{"compound": "SrTiPt2Ga2", "space_group": "#44", "method": "PET-OMAD-S (machine-learned potential)", "softest optical mode frequency at q = 0 (negative if unstable) [cm^-1]": 64.76}
{"compound": "InYAlN3", "space_group": "Cm", "method": "PET-OMAD-S (machine-learned potential)", "remark": "without LO-TO splitting", "ω_max(Γ) [cm^-1]": 718}
{"compound": "Li", "space_group": "Im-3m", "method": "PBE", "density ρ [g/cm³]": 0.567, "⟨d_NN⟩ [Å]": 2.977, "a [Å]": 3.438, "mean distance between the lithium site and the 8 closest atoms [Å]": 2.977, "measured": "density = 0.53 g/cm³, a = 3.5 Å (bcc, 298 K)"}
{"compound": "TaNbO5", "space_group": "#25", "system": "under biaxial strain of +1% in the (100) plane", "method": "PBE", "atomic volume [Å^3/atom]": 14}